MgPdAu6 in I4/mmm, -2.4% biaxial strain parallel to (001), zero out-of-plane strain | r2SCAN meta-GGA (remark: doubtful) | strain-induced change in total energy 20.20 meV/atom
CoNi3Si8 in Cmmm, (010) in-plane biaxial strain of +0.75% | GFN1-xTB (tight binding) | strain-induced change in total energy 0.422 meV/atom | average in-plane normal stress (+ tensile, − compressive) 0.436 GPa
Ce2O2Cl5 in Cmmm, -0.75% biaxial strain in the (010) plane | DFT (PBEsol) | strain-induced change in total energy 1.092 meV/atom | average in-plane normal stress (+ tensile, − compressive) -1.073 GPa
NaAu3ZrTe4 in P-42m, -3.6% biaxial strain parallel to (100), zero out-of-plane strain | r²SCAN+SOC | strain-induced change in total energy 27.86 meV/atom | average in-plane normal stress (+ tensile, − compressive) -4.517 GPa